monoclinic Ru<sub>2</sub>CuCo<sub>2</sub> in Cm by HSE06 hybrid DFT => total magnetic moment per atom 1.30 μB/atom